Computed values

Crystal, Space group, System, measured, Method, Remark, E_vac − E_F [eV]
N5 Ta4(001) surface, I4/m, film thickness 8.5 Å, -, PBE, -, 3.08
Mo1 N2 Ti1(112̄0) surface, P6̄m2, film thickness 5.2 Å, -, RPBE, -, 2.80
MnP-type WP(100) surface, Pnma, film thickness 11.5 Å, -, PBE, -, 4.92
fluorite-type PtSn₂(111) surface, Fm3̄m, film thickness 3.8 Å, -, PBE, -, 4.10
PtAgCuZn, Pmm2, "(110) surface, 11.2 Å film", -, r²SCAN, "doubtful: the k-mesh, or the interpolation on it, may be too coarse", 4.86
Li3 Mg2, -, "thin (110)-oriented layer, roughly 9 Å in thickness, outermost Li sites occupied by Cd", -, PBEsol, -, 4.05
Mo1 Pb2(0001) surface, P6₂22, film thickness 12.6 Å, -, PW91, doubtful: the cell's symmetry or starting geometry may have kept it from a lower structure, 3.90
Hg1 Pt3(111) surface, Pm3̄m, film thickness 9.3 Å, -, optB88-vdW, -, 5.04
β-Sn, I41/amd, "(100) surface, 11.7 Å film", work function = 4.4 eV ((100) face), LDA, -, 4.37
Mo5 Nb1(100) surface, P2/m, film thickness 5.5 Å, -, PBEsol, -, 3.49
Pb3 S2 Se1(001) surface, Immm, film thickness 19.0 Å, -, PBEsol, doubtful, 4.25
Be1 Hg2 Zn1(001) surface, P2₁, film thickness 6.3 Å, -, PW91, -, 4.25